Computed values

cubic BaAlGe (space group P213) by r2SCAN meta-GGA => formation energy from the elements -0.49 eV per atom
monoclinic Rb3CdF6 (space group P21/c) by r2SCAN meta-GGA => formation energy from the elements -2.52 eV per atom
orthorhombic Zr2Ni3P3 (space group Pnma) by r2SCAN meta-GGA => formation energy from the elements -1.14 eV per atom
CuSbO3F (space group P-1) by r2SCAN meta-GGA => formation energy from the elements -1.36 eV per atom
rhombohedral SrYMg2Ni8 (space group R3m) by r2SCAN meta-GGA => formation energy from the elements -0.16 eV per atom
monoclinic Pb2CrO4(TeO3) (space group P21/c) by r2SCAN meta-GGA => formation energy from the elements -1.53 eV per atom
orthorhombic CsLaMgSe3 (space group Cmcm) by r2SCAN+rVV10 => formation energy from the elements -1.86 eV per atom
monoclinic Sr2LaPtO6 (space group P21/c) by r2SCAN meta-GGA => formation energy from the elements -2.39 eV per atom
UVI6 (space group C2/m) by r2SCAN+U+rVV10 => formation energy from the elements -0.94 eV per atom
monoclinic Ac5U2S12 (space group C2/m) by r2SCAN+rVV10 => formation energy from the elements -2.25 eV per atom
orthorhombic Sr4Sn3VO12 (space group Fmmm) by r2SCAN+U => formation energy from the elements -2.62 eV per atom
monoclinic CsTlTiTe3 (space group C2/c) by r2SCAN+rVV10 => formation energy from the elements -0.82 eV per atom
monoclinic Ni2RhCu3 (space group P21/m) by r2SCAN meta-GGA => formation energy from the elements 0.09 eV per atom
monoclinic TiTa2Nb3 (space group C2/m) by r2SCAN meta-GGA => formation energy from the elements 0.02 eV per atom
monoclinic Sr2BiTaO6 (space group C2/m) by r2SCAN meta-GGA => formation energy from the elements -2.75 eV per atom
triclinic C16H38I2N4O2 (space group P-1) by r2SCAN+rVV10 => formation energy from the elements -0.26 eV per atom